First-principles data

Crystal; Space group; Case; Theory; Remark; Surface energy [J/m2]
ScInCrF6 (100); No. 5; d_slab = 8.7 Å; HSE06; -; 0.31
ZnAl4As4Se (11-20); No. 160; d_slab = 4.0 Å; GGA-PBEsol; -; 0.61
LiBeAs (11-20); No. 186; d_slab = 5.8 Å; r²SCAN+D4; doubtful: it includes the strain energy of another functional's geometry; 0.96
HfIr5Al4 (110); No. 123; d_slab = 6.3 Å; HSE06; doubtful: it includes the strain energy of another functional's geometry; 2.52